First-principles data

1. Hf3Sn [Cmcm]: r2SCAN meta-GGA cell volume per atom 21.4 Å³/atom
2. orthorhombic Al₂As₃In [Cmc2₁], uniaxial strain ∥ [001]: -0.75%: MACE-MPA-0 (machine-learned potential) cell volume per atom 25.2 Å³/atom
3. rhombohedral As₃In₇P₄ [R3m], ordered R3m structure with 29% unlike-atom pairs: DFT (PBEsol) cell volume per atom 26.6 Å³/atom
4. Hf2Zn3Si [Fmmm]: DFT (PBEsol) cell volume per atom 15.8 Å³/atom
5. rhombohedral Cu₃Ni₃Zr₂ [R32]: DFT (PBEsol) cell volume per atom 13.4 Å³/atom
6. 1T-HfSe2 [P-3m1], +3% uniaxial strain along [1-100]: HSE06+D3 cell volume per atom 26.0 Å³/atom
7. Mn2Fe3Zn4 [P-3m1], at 12 GPa: DFT (PBEsol) cell volume per atom 11.4 Å³/atom
8. hexagonal InMo₃O₉ [P6mm], uniaxial strain ∥ [0001]: +1.2%: DFT (PBEsol) cell volume per atom 14.2 Å³/atom
9. tetragonal CuNi₂Pt₂Ru₃ [I4mm]: SevenNet-0 (machine-learned potential) cell volume per atom 13.3 Å³/atom
10. orthorhombic CoH₅La [Immm], at 2 GPa: DFT (PBEsol) cell volume per atom 8.3 Å³/atom
11. monoclinic HgPbTe₂ [C2/m]: WC cell volume per atom 30.3 Å³/atom
12. rhombohedral C₃In₄ [R3̄m], uniaxial strain ∥ [112̄0]: +3%: r2SCAN meta-GGA cell volume per atom 17.2 Å³/atom
13. tetragonal Fe₂Ge₂Y [I4/mmm], +2.25% biaxial strain parallel to (001): DFT (PBEsol) cell volume per atom 15.7 Å³/atom
14. trigonal Cr₂GaInO₈ [P3̄m1]: SevenNet-l3i5 (machine-learned potential) cell volume per atom 15.8 Å³/atom
15. monoclinic Sb₂Sc₂Se₃Te₃ [Pm], at 4 GPa: SevenNet-l3i5 (machine-learned potential) cell volume per atom 26.5 Å³/atom
16. rhombohedral N₃Zr₄ [R3m], -1.6% biaxial strain parallel to (0001): r2SCAN meta-GGA cell volume per atom 13.6 Å³/atom